Calculated properties

Tl2ScP2As [P-6m2] | PBE+D3(BJ) | volumetric mass density 5.822 g/cm^3 | mean nearest-neighbour distance 2.617 Å | unit-cell parameter a 4.512 Å | unit-cell parameter c 9.556 Å | average Tl-site bond length (4 nearest neighbors) 2.727 Å